Computed values

the [RuF₂(H₂O)₄]2+ cation in aqueous media (octahedral structure, 2S + 1 = 3) was studied in ωB97M-V/SMD//B3LYP-D4 with 12 explicit outer waters (remark: a structure keeps a stray imaginary mode), where its total intrinsic atomic orbital (IAO) charge on the outer waters equals 0.73 e. Within r2SCAN meta-GGA, O vacancy near the amorphous ZrO₂/amorphous Al₂O₃ interface (layer: amorphous Al₂O₃, distance from interface 2: 5.2 Å, bonded atoms: 3 Al) (remark: one site in one model; a metastable level in HSE06; a lower structure may be missing; the same calculation in HSE06 missed its lab check) is found to have a defect level (+2/+1) above EV of a-ZrO₂ of 3.33 eV. a silicon dangling bond back-bonded to three silicon atoms near the interface of SiO₂ with Si(001) (model #3) (0.8 Å into the Si from interface 2, total charge +1, reaction: Si-H + H on an anion → bare Si + H2) was studied in r2SCAN + harmonic transition-state theory (remark: one path at one site in one model; the H2 is bound to the site; only H's modes are counted; no tunnelling; the same calculation in HSE06 missed its lab check), where its KIE (kH/kD) of the reverse reaction at 125 °C equals 1.8 and its KIE (kH/kD) of the reverse reaction at 400 °C equals 1.8. Within r2SCAN + spin-orbit coupling, delta-Ni2Al3 in P-3m1 (remark: not checked against measurements) is found to have a spin-summed Fermi surface area of 21.4 Å⁻², a Fermi velocity averaged over the Fermi surface of 8.37 ×10⁵ m/s and a Fermi-level DOS per atom of 0.237 states/(eV atom). The band of the bend of NH bonded to Hf and Si (mixed with the wag of NH2 bonded to Si; the lower in wavenumber of 2 such; one mode per cell) at the reacting site after the step N-H* + HfCl4 → N-HfCl3* + HCl on Si(100)-(2×1), with one NH2 and one H on each dimer, and every NH2 on the same side of the row (1.2 nm² cell) was studied in rev-vdW-DF2 (remark: not checked against measurements; the product may have lower forms), where its per-cell infrared absorption intensity for light polarized normal to the surface equals 2.9 km/mol. SiH₂ adsorbed on OH-terminated amorphous HfO₂ (6.7 OH nm⁻²) (undissociated, 0.84 molecules/nm²) was studied in rev-vdW-DF2//r2SCAN+rVV10 (remark: not checked against measurements; one small patch, and a learned potential made the glass; at best metastable, as a reacted form is lower in r2SCAN+rVV10; a bond of the surface opens), where its adsorption energy, negative when adsorption is favourable equals -0.79 eV. gaseous GaCl2(NHMe2) (name: dichloro(dimethylamine)gallium) was studied in ωB97M-V//ωB97X-D3(BJ) (remark: not checked against measurements), where its electron affinity E(optimized neutral) − E(optimized anion) equals 2.34 eV. Within PBEsol (partly with r2SCAN force constants) + T-matrix and Boltzmann transport, Mg(C) in 4H-silicon carbide in #186 (polytype 4H, Mg relaxed away from the quasi-cubic C position, resembling a vacancy–interstitial pair, 1×10²⁰ neutral defects per cm³) (remark: the same calculation in r2SCAN missed its lab check; from a small supercell, whose images affect the defect strongly) is found to have a mean phonon-defect scattering rate τ⁻¹ at 2 THz from the mass perturbation VM alone of 0.016 ns⁻¹, a mean phonon-defect scattering rate τ⁻¹ at 3 THz from the mass perturbation VM alone of 0.086 ns⁻¹, a mean phonon-defect scattering rate τ⁻¹ at 4 THz from the mass perturbation VM alone of 0.30 ns⁻¹, a mean phonon-defect scattering rate τ⁻¹ at 6 THz from the mass perturbation VM alone of 2.2 ns⁻¹, a mean phonon-defect scattering rate τ⁻¹ at 8 THz from the mass perturbation VM alone of 11 ns⁻¹ and a mean phonon-defect scattering rate τ⁻¹ at 12 THz from the mass perturbation VM alone of 7.1 ns⁻¹. Within HSE06 on r2SCAN geometries, an In atom (neighbours O at 2.10, 2.10, 2.16, 2.17, 2.21 and 2.45 Å; nearest metal Ga at 3.06 Å; 5.3 Å from the defect) at an O vacancy holding one H (charge 0; as H on metal; the missing O was bonded to 2 In, 1 Ga and 1 Zn; nearest metals In at 1.9 Å, In at 2.1 Å, Zn at 2.2 Å, Ga at 3.3 Å and Ga at 3.4 Å) in InGaZnO₄ (amorphous) (remark: a learned potential made the glass; it may ionize in a larger cell; this form is never the stable one in HSE06) is found to have an atomic s spin population ρs in the PAW sphere of 0.004 electrons, a p-orbital spin population in the atom's PAW sphere of 0.001 electrons and a d-orbital spin population in the atom's PAW sphere of 0.000 electrons. Within PBE0-D3(BJ)//ωB97X-D3(BJ), the dissociative (e,2e) ionization of gas-phase Mo(NH₂)₄ to NH₂⁺ and neutral Mo(NH₂)₃ (remark: not checked against measurements) is found to have a thermochemical onset at 0 K of 13.94 eV. An In atom (bonded to 6 O; 2.68 Å from the defect) at interstitial H (charge -1; as a hydroxyl; nearest metals Ga at 2.3 Å, Zn at 2.5 Å, In at 2.7 Å, In at 2.8 Å and Zn at 2.8 Å) in In-Ga-Zn oxide (amorphous, 2:1:1 metal atomic ratio) was studied in LAK on r2SCAN geometries (remark: such values missed their lab check, which had only other elements; a learned potential made the glass; it may ionize in a larger cell; metals trap two of the electrons, and in HSE06 such forms are almost never as stable as charge +1; includes a lasting rearrangement of the glass), where its ¹¹⁵In nuclear quadrupole coupling constant (C_Q) equals 139 MHz. An O atom (bonded to 1 In and 3 Zn; 2.46 Å from the defect) at an O vacancy holding two H (charge 0; as two H on metals; the missing O was bonded to 3 In and 1 Zn; nearest metals In at 2.1 Å, Zn at 2.1 Å, In at 2.2 Å, In at 2.6 Å and Zn at 2.9 Å) in amorphous In-Zn-O with In:Zn = 1:3 was studied in r2SCAN meta-GGA (remark: not checked against measurements; a learned potential made the glass; with the core hole its sign may differ), where its initial-state O 1s core-level binding energy shift relative to the O average in the defect-free film equals 0.42 eV and its O 1s binding energy shift without final-state effects, relative to the same atom in the absence of the defect equals 0.27 eV.